Computed values

r²SCAN+rVV10 gives a free-standing (011) film of 8 cation layers cut from monoclinic (P21/c) Hf0.5Zr0.5O2 (Hf and Zr in alternate planes, at -3% biaxial strain, bare) (remark: this method missed its lab check) a cation interlayer relaxation Δd_7,8 vs. bulk (counted from the higher-E_vac surface) of -6.7 %.
r²SCAN+rVV10 predicts that a free-standing (101) film of 8 cation layers cut from polar orthorhombic (Pca21) HfO2 (polar axis c, with 1 × (O replaced by NH) on each face per 36 Å² cell) (remark: not checked against measurements; it may have no barrier to the lower form; only metastable) has a relative change in interlayer spacing from the bulk value for cation layers 7 and 8 (layer 1 at the positive face of the polarisation) of -14.4 %.
r²SCAN+rVV10 gives a slab model of the orthorhombic Pca21 ZrO2 (001) surface (free-standing, 12 cation layers) (polar along c, each face carrying 2 H2O per 27 Å² cell, with 1 H⁺ fewer on the positive face and 1 more on the negative face) (remark: not checked against measurements) a relative change in interlayer spacing from the bulk value for cation layers 7 and 8 (layer 1 at the positive face of the polarisation) of -0.1 %, a relative change in interlayer spacing from the bulk value for cation layers 8 and 9 (layer 1 at the positive face of the polarisation) of -0.1 %, a relative change in interlayer spacing from the bulk value for cation layers 9 and 10 (layer 1 at the positive face of the polarisation) of -0.1 %, a relative change in interlayer spacing from the bulk value for cation layers 10 and 11 (layer 1 at the positive face of the polarisation) of 0.2 % and a relative change in interlayer spacing from the bulk value for cation layers 11 and 12 (layer 1 at the positive face of the polarisation) of -0.6 %.